cobalt phosphoselenide (CoPSe) [P213] / GGA-PBEsol / cell volume per atom: 14.0 Å³/atom